Calculated properties

crystal, case, theory, d(Si–C) at the TS (bond formed) [Å], d(Si–H) at the TS (bond formed) [Å], "R(C-H) in the transition-state geometry, bond broken [Å]", lower-bound estimate of the transition structure's imaginary frequency [cm-1]
otherwise H-covered 4H-SiC(0001) with bilayer steps, "reaction SiCl2(g) + CH3* → CH2(SiHCl2)* (insertion in a surface bond) at a surface C atom at a step's edge, a neighbouring C bears H, 2.62 nm² cell", r2SCAN+rVV10, 2.34, 1.48, 1.82, 1093